{"compound": "atomic N adsorbed on Al/Cu-terminated θ-CuAl2(101)", "method": "rev-vdW-DF2", "remark": "the surface itself rearranges", "net Bader charge on the adsorbate [e]": -2.45, "work function change on adsorption (one adsorbate per 1.41 nm²) [eV]": -0.05, "highest harmonic wavenumber of the adsorbate [cm-1]": 570}
{"compound": "CH4 adsorbed on bare tetragonal SrTiO3(001), TiO2-ended", "system": "coverage 0.83 per nm², intact", "method": "r²SCAN+rVV10", "remark": "the real surface's reconstruction is left out", "net Bader charge on the adsorbate [e]": 0.01, "vacuum level shift on adsorption [eV]": -0.19}
{"compound": "reaction Al(iPr-amd)(C2H5)2* → Al(iPr-amd)(C2H5)* + C2H5* on Al/Cu-terminated η2-CuAl(001) (axes b < c < a)", "system": "iPr-amd: N,N'-diisopropylacetamidinate", "method": "RPBE//rev-vdW-DF2", "remark": "the barrier may be too low, as DFT didn't follow the whole path; the top lies below the separated reactants or products", "energy of the transition state relative to the gas-phase reactant [eV]": 1.12}
{"compound": "amorphous InGa3Zn2O8 with an amorphous Al2O3 overlayer", "system": "O atom (bonded to 1 Al at 1.76 Å, 1 Zn at 2.00 Å and 1 In at 2.11 Å; 2.4 Å from the defect's centre; 1.8 Å into the amorphous InGa3Zn2O8 from the interface) at N on O's site with added H (charge +4; spin moment 2 μB; 0.4 Å into the amorphous InGa3Zn2O8 from the interface) in a stack", "method": "HSE06 ΔSCF", "remark": "atoms' shifts narrowly missed their lab check; one small model of the interface; the mean of any spin-split line; includes a wider rearrangement of the stack; an unsure alignment", "core-level O 1s binding-energy shift (relative to the mean line inside the amorphous InGa3Zn2O8 without the defect) [eV]": 0.05}
{"compound": "wurtzite indium(III) nitride", "space_group": "P6_3mc", "system": "point defect As_{N}, direction-averaged, at a neutral defect density of 1e20 cm^-3", "method": "PBEsol (partly with r²SCAN force constants) + T-matrix and Boltzmann transport", "remark": "the same calculation in r2SCAN missed its lab check; the host's gap nearly or wholly closes in this functional", "reduction of the lattice thermal conductivity at 300 K [%]": 53, "added thermal resistivity at 300 K [m K/kW]": 9.9}
{"compound": "reaction AlH3(N(CH3)3)* → AlH3* + N(CH3)3* on Al-terminated γ-TiAl(110) precovered with 3.7 N(CH3)2 per nm²", "system": "supercell area of 1.37 nm²", "method": "harmonic transition-state theory on r²SCAN+rVV10//rev-vdW-DF2", "remark": "the same calculation in rev-vdW-DF2 missed its lab check on clean surfaces' barriers; the layer rearranges into a higher form than its reference, and a lower one may exist; an adsorbed state may be short-lived; the barrier may be far too high, as the path may not begin at the reactant's lowest pose; the barrier may be far too high, as the top wasn't joined to the reactant; no saddle, as the path falls straight to the products; the slab's lower magnetic state isn't used; may be too fast, as any rise to the separated fragments isn't counted", "log10 of the forward rate constant in s⁻¹ (200 °C)": 5.3, "log10 of the forward rate constant in s⁻¹ (300 °C)": 6.6, "log10 of the forward rate constant in s⁻¹ (400 °C)": 7.5}
{"compound": "non-crystalline Si2N2O", "system": "reaction Si-N + H2S → Si-SH + H-N of one molecule with one Si-N bond, one representative 1.75 Å bond, attacked Si coordinated by 1 O and 3 N, leaving N by 3 Si at 87° and 134° to that bond", "method": "r²SCAN+rVV10", "remark": "a learned potential made the glass; the attacked bond doesn't fully break", "zero-point correction to the transition-state energy (relative to the free gas and the empty glass) [eV]": 0.03, "zero-point correction to the reaction energy (from the free gas and the empty glass) [eV]": 0.17}
{"compound": "Sn at the (20-21)[1-210] symmetric tilt grain boundary in hcp Ru", "system": "one solute atom per 0.72 nm²", "method": "r2SCAN", "remark": "this method missed its lab check", "segregation energy from a substitutional site in bulk Ru (negative if bound) (most stable site) [eV]": -1.01}
{"compound": "Pb2ZrTiO6", "space_group": "R3m", "system": "P on O's site, on the 9b site with 1 Zr + 1 Ti + 1 Pb neighbours at a mean 2.19 Å", "method": "r2SCAN", "Bader charge of the P atom (defect charge +7) [e]": 3.83}
{"compound": "gas-phase dissociative ionization e⁻ + CoCp(C2H4) → CoCp + C2H4⁺ + 2 e⁻", "method": "CCSD(T)//ωB97X-D3(BJ)", "remark": "not checked against measurements; spin-contaminated", "thermochemical threshold energy at 0 K [eV]": 12.30}
{"compound": "cubic niobium(IV) carbide", "space_group": "Fm-3m", "system": "vacancy-mediated migration of Pd, replacing carbon, with a carbon-site vacancy as its partner", "method": "PBEsol on r²SCAN geometries", "remark": "not checked against measurements; the ideal crystal is unstable in this method", "solute-vacancy binding energy (positive if they attract) [eV]": 0.00}
{"compound": "indium gallium oxide (amorphous, 3 In per 1 Ga)", "system": "O atom (bonded to 3 In at 2.11 to 2.14 Å), quenched structure 5, no defects", "method": "LAK on r²SCAN geometries", "remark": "such values missed their lab check; a learned potential made the glass", "quadrupole coupling C_Q of ¹⁷O [MHz]": 3.92}
{"compound": "a-InGaZnO (In:Ga:Zn = 2:1:2)", "system": "Zn atom (bonded to 3 O; to 4 O without the defect; 1.46 Å from the defect) at an O vacancy (charge 0; the missing O was bonded to 1 In and 3 Zn; nearest metals Zn at 1.5 Å, In at 1.9 Å, Zn at 2.3 Å, Zn at 2.5 Å and Zn at 3.7 Å)", "method": "LAK on r²SCAN geometries", "remark": "such values missed their lab check; a learned potential made the glass; the sign means little, as η is near 1", "quadrupole coupling C_Q of ⁶⁷Zn [MHz]": 19.0}
{"compound": "GaMe3 adsorbed on bare Ge(111), with adatoms and rest atoms (2×2)", "system": "coverage 0.60 per nm², reacted: split into GaC2H6 (on Ge) and CH3 (on Ge), 1 Ga-C bond opened", "method": "r²SCAN+rVV10", "remark": "this method missed its lab check; other products may be lower", "reactive adsorption energy from the gas (negative if exothermic) [eV]": -1.84}
{"compound": "hydroxylated α-Al2O3(0001), with 15.3 bridging OH per nm²", "system": "band of the O-H stretch of weakly hydrogen-bonded OH bonded to two Al (the lower in wavenumber of 2 such; one mode per cell) at the reacting site before the step O-H* + O-SiMe2(NMe2)* → (O)2SiMe2* + HNMe2 (earlier: SiMe2(NMe2)2 binds at O-H and loses NMe2 as HNMe2), 1.4 nm² cell", "method": "rev-vdW-DF2", "mean length of the stretching bonds [Å]": 0.968}
{"compound": "cubic boron nitride", "space_group": "F-43m", "system": "point defect Si_{B}, spin-polarized, total moment 0 μB at charge state +1 and 1 μB at charge state 0", "method": "HSE06", "remark": "one charge is never the lowest (negative U); depends on the cell's size", "mass-weighted displacement ΔQ between the charge states (+1/0) [amu^½ Å]": 0.32, "largest displacement of an atom between the charge states (+1/0) [Å]": 0.04}
{"compound": "tetragonal ordered In0.5Al0.5P", "space_group": "P-4m2", "system": "point defect Bi_{P}", "method": "DD-RSH-CAM", "remark": "not converged with the cell's size", "zero phonon line (electron capture at charge +1) [eV]": 2.06, "relaxation energy (electron capture at charge +1) [eV]": 0.26, "mean phonon energy (electron capture at charge +1) [meV]": 29, "lower bound on the Huang Rhys factor (electron capture at charge +1)": 9.0, "classical barrier to nonradiative capture (electron capture at charge +1) [eV]": 3.17, "emission peak if radiative (electron capture at charge +1) [eV]": 1.81}
{"compound": "non-crystalline HfSiO4", "system": "reaction Si-O + NH3 → Si-NH2 + H-O of one molecule with one Si-O bond, at one 1.59 Å bond selected for low product energy, attacked Si coordinated by 4 O, leaving O by 1 Si and 1 Hf, Si–O–Hf angle 103°", "method": "PBE0-D3(BJ) on r²SCAN+rVV10 geometries", "remark": "barely checked against measurements; a learned potential made the glass; probably about 0.2 eV too low, to judge by coupled cluster on molecules; the search is unsure in glasses with a metal; the highest of 2 saddles", "transition-state energy (relative to the free gas and the empty glass) [eV]": 0.72, "activation barrier (from the molecule's lowest state beside the bond) [eV]": 1.09}
{"compound": "bare Co(0001) surface", "system": "C atom (bonded to 3 H and C) of intact adsorbed EtI, coverage = 1.19/nm2", "method": "PBEsol ΔSCF on r²SCAN+rVV10 geometries", "remark": "its lab check passed, but had no case like this; at best metastable, as a reacted form is lower; the hole is probably overscreened in this small cell", "core-level C 1s binding energy (from the Fermi level, calibrated to one measured line) [eV]": 284.93}
{"compound": "single tungsten adatom at the B-type step edge, with its triangular microfacet, on osmium (0001)", "method": "RPBE", "remark": "the same calculation in r2SCAN+rVV10 missed its lab check on metal adatoms", "adsorption energy at the step's foot, from the free atom (negative if bound) [eV]": -6.878}
{"compound": "gas-phase dissociation La(NH2)(OEt)2 → La(NH2)(OEt) + OEt", "method": "B2GP-PLYP-D3(BJ)//ωB97X-D3(BJ)", "remark": "not checked against measurements; a structure keeps a stray imaginary mode", "bond dissociation energy at 0 K [eV]": 4.68}
{"compound": "cubic ordered Ga0.75Al0.25P", "space_group": "P-43m", "system": "point defect Co_{Al}, chemically ordered alloy, growth conditions giving the lowest formation energy, Δμ(Co) = -0.38 eV, Δμ(Al) = -0.83 eV with respect to elemental Co and Al", "method": "r²SCAN with HSE06 band edges", "remark": "not checked against measurements", "formation energy with Fermi level at valence band top (charge +2) [eV]": 1.57, "formation energy with Fermi level at valence band top (charge +1) [eV]": 1.43, "formation energy with Fermi level at valence band top (charge 0) [eV]": 1.71, "formation energy with Fermi level at valence band top (charge -1) [eV]": 2.33, "formation energy with Fermi level at valence band top (charge -2) [eV]": 4.47, "formation energy with Fermi level in mid gap [eV]": 1.19}
{"compound": "heterobilayer of ZrSSe over ZrS2, stacked AbC CaB, with atomic planes Se, Zr, S from the bottom up in the upper layer", "system": "sites labeled bottom to top, uppercase for anions and lowercase for cations, strained to the same lattice parameter", "method": "rev-vdW-DF2", "remark": "not checked against measurements", "electrostatic potential step (vacuum above minus below) [mV]": 69.8}
{"compound": "β-Si3N4(0001) with 6.0 NH2/nm² and 6.0 NH/nm²", "system": "band of the skeletal bend at CH bonded to two C (mixed with the C-C stretch of CH bonded to two C; the highest in wavenumber of 3 such; 2 modes per cell) at the reacting site after the step N-H* + SiPh(OMe)3 → N-SiPh(OMe)2* + MeOH, 1.5 nm² surface cell", "method": "rev-vdW-DF2", "remark": "such values missed their lab check in r2SCAN+rVV10; the product may have lower forms", "harmonic wavenumber (intensity-weighted mean) [cm-1]": 1011}
{"compound": "tetragonal germanium oxide", "system": "point defect Rh_{Ge}, ground-state structure at each charge state q", "method": "r2SCAN", "remark": "the supercell may bias an open shell's anisotropy; not checked against measurements", "slope of the formation energy with tensile biaxial strain in the (001) plane (charge 0) [meV/%]": -22, "slope of the formation energy with tensile strain under uniaxial stress along [100] (charge 0) [meV/%]": -6}
{"compound": "gallium zinc oxide (amorphous, 1 Ga per 5 Zn)", "system": "O atom (bonded to 1 Ga and 3 Zn; 2.99 Å from the defect) at an O vacancy (charge 0; the missing O was bonded to 1 Ga and 2 Zn; nearest metals Ga at 1.5 Å, Zn at 1.5 Å, Zn at 1.8 Å, Ga at 3.1 Å and Zn at 3.2 Å)", "method": "LAK on r²SCAN geometries", "remark": "such values missed their lab check; a learned potential made the glass", "quadrupole coupling C_Q of ¹⁷O [MHz]": -1.41}
{"compound": "SiCl2OCH(CH3)2* → SiClOCH(CH3)2* + Cl* on Si/Ti-terminated Ti5Si3(0001)", "method": "rev-vdW-DF2", "remark": "this method missed its lab check; the program warned about an electronic state; further bonds break past the saddle", "activation barrier from the adsorbed reactant [eV]": 0.82}
{"compound": "(101) surface of α-cristobalite SiO2 with a single-silanol density of 4.9 nm⁻²", "system": "surface O atom (bonded to H and Si, and to Sr of the adsorbate; 0.1 Å above the adsorbate-free surface's top heavy atom) beside intact adsorbed Sr(C5Me5)2, coverage = 0.61/nm2", "method": "r²SCAN on r²SCAN+rVV10 geometries", "remark": "at best metastable, as a reacted form is lower", "Bader charge of O (ground state) [e]": -1.48, "Bader charge of O (with the core hole, counting its charge) [e]": -0.89}
{"compound": "pristine Al(111) surface", "system": "reaction MoOCl4 → MoOCl3* + Cl* (dissociative adsorption), 1.10 nm² supercell", "method": "rev-vdW-DF2//r²SCAN+rVV10", "remark": "r2SCAN+rVV10 missed its lab check on barriers; a lower path may exist; a structure isn't fully relaxed; the saddle may be that of another motion", "activation barrier (from the adsorbed state) [eV]": 0.04, "transition-state energy (relative to the separated reactants) [eV]": -3.17, "reverse barrier [eV]": 0.20}
{"compound": "monoclinic zirconium oxide", "system": "point defect O_{i}, spin-polarized, total moment 1 μB at charge state -1 and 0 μB at charge state -2", "method": "DD-r²SCAN", "remark": "one charge is never the lowest (negative U); the host also self-traps holes; from an extrapolated curve; such barriers missed their lab check, and real ones can be far lower", "classical capture barrier from the configuration-coordinate curves (hole capture at charge -2) [eV]": 0.16}
{"compound": "wurtzite AlN", "space_group": "P63mc", "system": "interstitial H next to interstitial N, charge +1, C1 symmetry, local vibrational mode: the 4th highest of 4, a bend or wag of H across its bond to N", "method": "r2SCAN", "isotope shift of the harmonic wavenumber (¹⁵N in place of ¹⁴N at the defect's N) [cm-1]": -1.5}
{"compound": "gallium zinc oxide (amorphous, 1 Ga per 2 Zn)", "system": "O atom (bonded to 1 Ga and 2 Zn; 3.45 Å from the defect) at an O vacancy holding one H (charge -1; as H on metal; the missing O was bonded to 1 Ga and 2 Zn; nearest metals Zn at 1.5 Å, Ga at 1.6 Å, Zn at 1.9 Å, Ga at 3.2 Å and Zn at 3.2 Å)", "method": "LAK on r²SCAN geometries", "remark": "such values missed their lab check; a learned potential made the glass; metals trap two of the electrons, and in HSE06 such forms are almost never as stable as charge +1; the sign means little, as η is near 1", "quadrupole coupling C_Q of ¹⁷O [MHz]": 4.44}